{"compound": "tetragonal BaMg2V2O8", "space_group": "I41/acd", "method": "r²SCAN", "average Bader volume per Ba atom [Å^3]": 22.7, "average Bader volume per Mg atom [Å^3]": 4.7, "average Bader volume per V atom [Å^3]": 7.3, "average Bader volume per O atom [Å^3]": 14.5}
{"compound": "orthorhombic MnP3", "space_group": "Pnma", "method": "r²SCAN", "44 component of the elastic stiffness tensor in Voigt notation [GPa]": 129, "55 component of the elastic stiffness tensor in Voigt notation [GPa]": 133, "66 component of the elastic stiffness tensor in Voigt notation [GPa]": 76.4}